Calculated properties

When the O–B complex (Oᵢ–B_C) in 4H-silicon carbide (4H polytype, charge 0, spin 1/2, on the hexagonal site of C, about Cs symmetry, nucleus: C with 4 Si at 1.88 to 1.91 Å, 2.92 Å from the atom with the most spin) is calculated with HSE (remark: this charge is never the stable one), the principal ¹³C hyperfine coupling constant of smallest magnitude is 79.4 MHz, the intermediate-magnitude principal value of the ¹³C hyperfine tensor is 79.8 MHz, the principal ¹³C hyperfine coupling constant of largest magnitude is 109 MHz and the part of the ¹³C hyperfine constant a_iso due to core-electron spin polarization is -9.25 MHz.